First-principles data

W (Im-3m), Mo on W's site next to a vacancy of W, in the lowest form on its migration path
functional: RPBE
remark: a rival form or path lies close; the same calculation in PBEsol missed its lab check
diagonal component of the isotropic elastic dipole tensor, P_11 = P_22 = P_33 (positive for lattice expansion): -10.3 eV

a-In–Ga–Zn–O with cation ratio In:Ga:Zn = 3:1:2, In atom (neighbours O at 2.11, 2.12, 2.14 and 2.19 Å; H at 1.82 Å; nearest metal Zn at 2.95 Å; 1.82 Å from the defect) at interstitial H (charge -1; as H on metal; nearest metals In at 1.8 Å, Zn at 2.0 Å, Ga at 2.7 Å, In at 2.8 Å and Zn at 2.9 Å)
functional: DFT (r2SCAN)
remark: such values missed their lab check, which had only other elements; a learned potential made the glass; usually not the lowest form at this charge; includes a lasting rearrangement of the glass
quadrupole coupling constant C_Q of ¹¹⁵In: 258 MHz
asymmetry parameter η of the electric field gradient tensor: 0.64

clean (111) surface of platinum, C atom (in C9H15Pt; bonded to H, 2 C and Pt, and to Pt of the surface; one of 2 alike) of the adsorbed product of the step Pt(MeCp)Me3 → C9H15Pt* + H* (Pt(MeCp)Me3 dissociates at a C-H bond of the ring's methyl), θ = 0.94 nm⁻²
functional: r2SCAN on r2SCAN+rVV10 geometries
remark: the program warned about the relaxation's electronic state; the product may have lower forms
atoms-in-molecules (AIM) charge on C in the ground state: -0.12 e
Bader atomic charge q(C) in the core-hole final state, hole charge counted: -1.18 e
core-hole-induced increase in the adsorbate's Bader electron count (overestimates CT): 0.77

amorphous In-Ga-Zn oxide (In:Ga:Zn = 1:4:1), Ga atom (bonded to 4 O; 3.26 Å from the defect) at an O vacancy (charge +2; the missing O was bonded to 2 In and 1 Ga; nearest metals In at 2.3 Å, Ga at 2.7 Å, In at 2.8 Å, Ga at 3.1 Å and Ga at 3.3 Å)
functional: LAK on r2SCAN geometries
remark: such values missed their lab check; a learned potential made the glass
C_Q(⁷¹Ga): 18.1 MHz

a 3-atom Nb cluster on bare β-Si3N4(0001), lowest form found, unreacted with the surface
functional: r2SCAN+rVV10
remark: this method missed its lab check; an atom lies within the surface; includes a change of depth between the clusters; a much lower form may have been missed; rests on an intact structure that is metastable against reacting with the surface; the surface is metastable, as it has a lower form
energy required to detach a single atom from the cluster onto the bare surface as an isolated adatom: -0.65 eV

ordered In0.25Al0.75As (P-43m), indium-site carbon, ordered alloy
functional: G₀W₀@r2SCAN + r2SCAN relaxation energies
remark: not converged with the cell's size; not checked against measurements
charge-state transition level (0/+) referenced to the VBM: 1.50 eV
charge-state transition level (−/0) referenced to the VBM: 1.83 eV

zincblende GaSb, hydrogen–vacancy complex (H_i–V_Sb), charge 0, Cs symmetry, local vibrational mode: the highest of 3, mainly a stretch of Ga-H
functional: PBEsol at r2SCAN's lattice
harmonic wavenumber for a supercell of 64 lattice sites with single-k-point sampling: 1694 cm⁻¹

an O vacancy with added H near the interface of amorphous HfO2 on amorphous Al2O3, 1.9 Å into the amorphous Al2O3 from interface 1
functional: DFT (r2SCAN)
remark: one site in one model; not checked against measurements
energy gain on capture of a free H atom (positive if bound) without change of the charge state +1: 3.95 eV
energy released on binding a free H atom, with the Fermi level at the conduction-band minimum of amorphous HfO2: 2.30 eV

amorphous In-Ga-Zn oxide (In:Ga:Zn = 5:1:6), O atom (bonded to 2 In and 2 Zn; 3.95 Å from the defect) at interstitial H (charge -1; as H on metal; nearest metals In at 1.8 Å, In at 1.9 Å, In at 2.8 Å, Ga at 3.1 Å and In at 3.5 Å)
functional: HSE06 on r2SCAN geometries
remark: such values missed their lab check; a learned potential made the glass; usually not the lowest form at this charge; includes a lasting rearrangement of the glass; the sign means little, as η is near 1
¹⁷O quadrupolar coupling constant C_Q: 2.69 MHz

gaseous AlMe2(SH), name: dimethyl(sulfanyl)aluminium
functional: binary-encounter-Bethe (BEB) theory on G0W0 levels//ωB97X-D3(BJ)
remark: not checked against measurements
electron energy at the ionization cross section maximum: 64 eV

gaseous CrO2H(OiPr), name: hydrido(isopropoxo)dioxochromium
functional: G0W0@ωB97X-D3(BJ)//ωB97X-D3(BJ)
remark: not checked against measurements
electron binding energy of occupied level 19, numbered downward from the highest with degenerate levels taken together: 28.7 eV
electron binding energy of occupied level 20, numbered downward from the highest with degenerate levels taken together: 31.3 eV

Ni(iPr-amd)2 adsorbed on Al/Ni-terminated NiAl(110) precovered with 1.8 CH3CH(CH2)CH3 per nm², 1.64 nm² cell, iPr-amd: N,N'-diisopropylacetamidinate
functional: r2SCAN+rVV10//rev-vdW-DF2
remark: the same calculation in rev-vdW-DF2 missed its lab check on clean surfaces
E_ad (negative = bound): -1.78 eV
change in adsorption energy relative to the clean surface (positive = weaker binding): 0.45 eV

WN (Pm-3m), bound Cl–vacancy pair, with the vacancy on the W site,, 3 W and 7 N around the Cl atom, N of the host moved out of lattice position
functional: DFT (r2SCAN)
remark: not checked against measurements; the lowest interstitial has a host atom off its site, which may take a high barrier to reach; in the undisturbed crystal it would dissolve less, bind to vacancies much more strongly and perhaps move faster
E_b of interstitial Cl to the vacancy (no ZPE, E_b > 0 for attraction): 4.04 eV
E_b of interstitial Cl to the vacancy (with ZPE, E_b > 0 for attraction): 4.04 eV

germanium (100) surface in the 2×1 reconstruction with one hydrogen atom at each end of every dimer, etch step (*Ge)2(*GeH)Ge(OH) + HF(g) → (*Ge)2GeF(OH) + *GeH2 (HF breaking the Ge-Ge dimer bond), A_cell = 1.28 nm²
functional: r2SCAN+rVV10
remark: not checked against measurements
adsorption energy E_ads before reaction (negative = exothermic): -0.68 eV
energy change on forming the product from the separated reactants: -0.66 eV

ZnO (P6_3mc), WZ phase, relaxed [2-1-10] tensile test, constant P = −2 GPa, σ and ε referenced to the hydrostatic state
functional: DFT (r2SCAN)
ε_trans along [0001] at ε_axial = +1%: -0.3 %
ε_trans along [0001] at ε_axial = +2.5%: -0.7 %
ε_trans along [0001] at ε_axial = +5%: -1.4 %
ε_trans along [0001] at ε_axial = +7.5%: -2.3 %
ε_trans along [0001] at ε_axial = +10%: -3.2 %
ε_trans along [0001] at ε_axial = +12.5%: -4.0 %

a-In–Ga–Zn–O with cation ratio In:Ga:Zn = 1:3:6, Zn atom (bonded to 3 O; to 4 O without the defect; 1.99 Å from the defect) at an O vacancy holding one H (charge -1; as H on metal; the missing O was bonded to 1 In, 1 Ga and 2 Zn; nearest metals Zn at 1.5 Å, Ga at 1.7 Å, Zn at 2.0 Å, In at 2.6 Å and Ga at 3.5 Å)
functional: DFT (r2SCAN)
remark: not checked against measurements; a learned potential made the glass; metals trap two of the electrons, and in HSE06 such forms are almost never as stable as charge +1; without the cell's charged background, about 0.2 eV higher per unit of positive charge; with the core hole its sign may differ
initial-state chemical shift of the Zn 1s binding energy from its mean in the defect-free film: 0.47 eV
initial-state contribution to the Zn 1s binding energy shift, referenced to the same atom with no defect present: 0.84 eV

adsorbed C2H6 on bare Al(111), adsorbed without dissociation, 0.91/nm²
functional: r2SCAN+rVV10
remark: some Bader basins are ill defined
total Bader charge summed over the adsorbate atoms, net of nuclear charge: -0.04 e

RuF5 adsorbed on Ru(0001) precovered with 9.8 O per nm², 1.02 nm² cell
functional: RPBE//rev-vdW-DF2
remark: the same calculation in rev-vdW-DF2 missed its lab check on clean surfaces
E_ad (negative = bound): -0.82 eV

rutile SnO2 (P4_2/mnm), zinc–zinc complex (Zn_Sn–Zn_Sn), charge -3, spin 1/2, about Cs symmetry, nucleus: Sn with 6 O at 2.01 to 2.10 Å, 3.69 Å from the atom with the most spin
functional: DD-PBE0 on HSE06 geometries
Voronoi spin population of the atom: 0.000 electrons

amorphous InZnO_x (In/Zn = 1/1), O atom (of those within 4 Å) whose 1s level changes most at an O vacancy holding one H (charge +1)
functional: HSE06 ΔSCF on r2SCAN geometries
remark: not checked against measurements; a learned potential made the glass; some sites aren't minima in HSE06; some sites include a lasting rearrangement of the glass
site-to-site variation (1σ) in the O 1s core-level shift across 21 sites: 0.23 eV

complex formation equilibrium C2H3N3 + [Pd(C2H3N3)(H2O)3]²⁺ ⇌ [Pd(C2H3N3)2(H2O)2]²⁺ + H2O in aqueous medium, ligand, in any protonation state: 1,2,4-triazole
functional: LC-ωPBE-D3(BJ)/SMD//B3LYP-D4 with no outer waters
remark: the same calculation in ωB97M-V/SMD missed its lab check; the method's mean absolute error on like measurements is 10.4 log units
log K for binding at 25 °C: 9.9

gaseous TiMe, name: methyltitanium
functional: binary-encounter-Bethe (BEB) theory on G0W0 levels//ωB97X-D3(BJ)
remark: not checked against measurements
electron-impact total ionization cross section (TICS) at 8 eV: 0.464 Å²
electron-impact total ionization cross section (TICS) at 10 eV: 1.32 Å²
electron-impact total ionization cross section (TICS) at 12 eV: 2.22 Å²
electron-impact total ionization cross section (TICS) at 15 eV: 3.62 Å²
electron-impact total ionization cross section (TICS) at 20 eV: 5.54 Å²
electron-impact total ionization cross section (TICS) at 30 eV: 7.73 Å²

monoclinic ZrO2 (P2_1/c), silicon–hafnium complex (Si_Zr–Hf_Zr), charge -1, spin 1/2, about C1 symmetry, nucleus: O with 3 Zr at 2.08 to 2.18 Å, 2.69 Å from the atom with the most spin
functional: hybrid DFT (HSE06)
isotropic hyperfine parameter a for ¹⁷O: -25.1 MHz
electron–nuclear dipolar coupling constant T for ¹⁷O (A∥ = A_iso + 2T): -3.50 MHz
¹⁷O NQCC: 0.90 MHz
η_Q: 0.49
Voronoi spin population of the atom: 0.038 electrons
s-projected spin magnetization within the atom's PAW sphere: 0.003 electrons

the reaction cyclo[C(CH2CH3)(SiCl2)CHCHCHCH]* → cyclo[C(CH2CH3)(SiCl)CHCHCHCH]* + Cl* on Co/Si-terminated CoSi2(110)
functional: optB88-vdW//rev-vdW-DF2
remark: not checked against measurements
reaction energy at infinite separation of the adsorbed species: -0.19 eV